H on N's site in wurtzite InN [P63mc] (charge +2, no free-carrier scattering, averaged over directions) was studied in HSE06 (partly with r2SCAN force constants) + T-matrix and Boltzmann transport (remark: the same calculation in r2SCAN missed its lab check on dopants that give free carriers; the defect's scattering is probably a little low; rough, as an atom is too loosely held to be harmonic), where its lattice thermal conductivity at 300 K for a defect concentration of 1 × 10¹⁷ cm⁻³ equals 131 W/(m·K), its κph (T = 300 K, n_def = 1 × 10¹⁸ cm⁻³) equals 125 W/(m·K), its lattice thermal conductivity κl (300 K, 1e19 defects/cm³) equals 95.0 W/(m·K), its lattice contribution to the thermal conductivity at 300 K with 1 × 10²⁰ defects per cm³ equals 42.7 W/(m·K) and its phononic thermal conductivity at 300 K with 1 × 10²¹ defects per cubic centimetre equals 14.2 W/(m·K). Within HSE06 (partly with r2SCAN force constants) + T-matrix and Boltzmann transport, La on B's site in zinc-blende BP [F-43m] (neutral, La relaxed off the site) (remark: the same calculation in r2SCAN missed its lab check; from a small supercell, whose images affect the defect strongly; rough, as an atom is too loosely held to be harmonic; the force constants are rough) is found to have a lattice thermal conductivity at 300 K for a defect concentration of 1 × 10¹⁷ cm⁻³ of 529 W/(m·K), a κph (T = 300 K, n_def = 1 × 10¹⁸ cm⁻³) of 488 W/(m·K), a lattice thermal conductivity κl (300 K, 1e19 defects/cm³) of 320 W/(m·K) and a lattice contribution to the thermal conductivity at 300 K with 1 × 10²⁰ defects per cm³ of 99.0 W/(m·K). Within HSE06 (partly with r2SCAN force constants) + T-matrix and Boltzmann transport, the Cu_i defect in cubic GaP (1×10²⁰ cm⁻³ of defects in the +1 charge state, neglecting phonon-carrier scattering) (remark: the same calculation in r2SCAN missed its lab check on dopants that give free carriers; the defect's scattering is probably a little low; may not be converged in the phonon mesh) is found to have a κ_lat at 300 K with defect-induced IFC changes alone (defect mass set to zero) of 71.9 W/(m·K). Within HSE06 (partly with r2SCAN force constants) + T-matrix and Boltzmann transport, the Na_In defect in zinc-blende InP [F-43m, no. 216] (1×10²⁰ cm⁻³ of defects in the -2 charge state, neglecting phonon-carrier scattering) (remark: the same calculation in r2SCAN missed its lab check on dopants that give free carriers) is found to have a phonon thermal conductivity at 300 K with the defect's mass mismatch but unchanged force constants of 38.5 W/(m·K). Arsenic vacancies in zinc-blende GaAs [F-43m, no. 216] (1×10²⁰ cm⁻³ of defects in the +1 charge state, neglecting phonon-carrier scattering) was studied in r2SCAN + T-matrix and Boltzmann transport (remark: this method missed its lab check on dopants that give free carriers; the defect's scattering is probably a little low; a lower structure may have been missed; this charge state may not be the stable one), where its κL (300 K, boundary MFP 20 nm) equals 4.59 W/(m·K), its κL (300 K, boundary MFP 100 nm) equals 7.35 W/(m·K) and its κL (300 K, boundary MFP 1000 nm) equals 10.8 W/(m·K). Within HSE06 (partly with r2SCAN force constants) + T-matrix and Boltzmann transport, the Hf_In defect in bixbyite In2O3 (indium site of C2 point symmetry, charge q = +1, scattering from mobile carriers omitted, [defect] = 1 × 10²⁶ m⁻³) (remark: the same calculation in r2SCAN missed its lab check on dopants that give free carriers) is found to have a phonon thermal conductivity at 300 K with the defect's mass mismatch but unchanged force constants of 12.3 W/(m·K). The Ti_Sn defect in rutile SnO2 (defect charge q = 0, n_def = 1 × 10^20 cm^-3, orientation-averaged) was studied in HSE06 (partly with r2SCAN force constants) + T-matrix and Boltzmann transport (remark: the same calculation in r2SCAN missed its lab check), where its phonon thermal conductivity at 300 K with the defect's mass mismatch but unchanged force constants equals 42.7 W/(m·K) and its lattice thermal conductivity at 300 K with defect scattering from force-constant changes only equals 42.5 W/(m·K). Within PBEsol (partly with r2SCAN force constants) + T-matrix and Boltzmann transport, the P_i defect in c-BN (defect charge +3, carrier-phonon scattering not included) (remark: the same calculation in r2SCAN missed its lab check on dopants that give free carriers; the defect's scattering is probably a little low; from a small supercell, whose images affect the defect strongly) is found to have a lattice thermal conductivity at 300 K for a defect concentration of 1 × 10¹⁷ cm⁻³ of 865 W/(m·K), a κph (T = 300 K, n_def = 1 × 10¹⁸ cm⁻³) of 834 W/(m·K), a lattice thermal conductivity κl (300 K, 1e19 defects/cm³) of 650 W/(m·K), a lattice contribution to the thermal conductivity at 300 K with 1 × 10²⁰ defects per cm³ of 305 W/(m·K) and a phononic thermal conductivity at 300 K with 1 × 10²¹ defects per cubic centimetre of 108 W/(m·K). Within PBEsol (partly with r2SCAN force constants) + T-matrix and Boltzmann transport, Ga on Al's site in wurtzite AlN [P63mc] (neutral, 1e20 defects/cm³, averaged over directions) (remark: the same calculation in r2SCAN missed its lab check) is found to have a κL (300 K, boundary MFP 20 nm) of 29.7 W/(m·K), a κL (300 K, boundary MFP 100 nm) of 63.7 W/(m·K) and a κL (300 K, boundary MFP 1000 nm) of 109 W/(m·K). Within r2SCAN + T-matrix and Boltzmann transport, the Sn_Si defect in beta-Si3N4 (Sn relaxed into a vacancy–Sn_i-like complex with q = -2, phonon–electron scattering omitted, directional avg.) (remark: this method missed its lab check on dopants that give free carriers; the defect's scattering is probably a little low; this method makes the pure crystal's conductivity far too high) is found to have a lattice thermal conductivity at 300 K for a defect concentration of 1 × 10¹⁷ cm⁻³ of 204 W/(m·K), a κph (T = 300 K, n_def = 1 × 10¹⁸ cm⁻³) of 195 W/(m·K), a lattice thermal conductivity κl (300 K, 1e19 defects/cm³) of 149 W/(m·K) and a lattice contribution to the thermal conductivity at 300 K with 1 × 10²⁰ defects per cm³ of 63.2 W/(m·K). The Zn_i defect in zinc-blende SiC (defect charge +2, carrier-phonon scattering not included) was studied in PBEsol (partly with r2SCAN force constants) + T-matrix and Boltzmann transport (remark: the same calculation in r2SCAN missed its lab check on dopants that give free carriers; the defect's scattering is probably a little low; may not be converged in the phonon mesh; rough, as it's largely extrapolated to long waves), where its phononic thermal conductivity at 300 K with 1 × 10²¹ defects per cubic centimetre equals 70.9 W/(m·K). Within r2SCAN + T-matrix and Boltzmann transport, the Pt_C defect in diamond (C) (q = -1, S = 3/2, without phonon–carrier scattering, n_def = 1×10²⁰ cm⁻³) (remark: this method missed its lab check on dopants that give free carriers; leaves out scattering by the defect's spin or reorientation) is found to have a phonon thermal conductivity at 300 K with the defect's mass mismatch but unchanged force constants of 491 W/(m·K) and a lattice thermal conductivity at 300 K with defect scattering from force-constant changes only of 883 W/(m·K).